Calculated properties

Within PBEsol on HSE06 geometries, a Ga substitutional on Al complexed with a Mg substitutional on Al (Ga_Al–Mg_Al) in θ-aluminum(III) oxide (space group #12) (charge +1, spin 1, on the Al site with 4 O at a mean 1.77 Å and the Al site with 6 O at a mean 1.93 Å, about C1 symmetry, nucleus: Al with 4 O at 1.73 to 1.83 Å, 1.83 Å from the atom with the most spin) is found to have a ²⁷Al quadrupolar coupling constant of 7.92 MHz and an atomic spin population (Voronoi partitioning) of -0.002 electrons.
An Ag substitutional on Al (Ag_Al) in wurtzite aluminium nitride (charge -1, spin 1/2, about C3v symmetry, nucleus: Al with 4 N at 1.84 to 1.91 Å, 4.97 Å from the atom with the most spin, mean of 3 alike) was studied in DD-PBE0 on HSE06 geometries, where its ²⁷Al quadrupolar coupling constant equals -3.43 MHz and its atomic spin population (Voronoi partitioning) equals 0.004 electrons.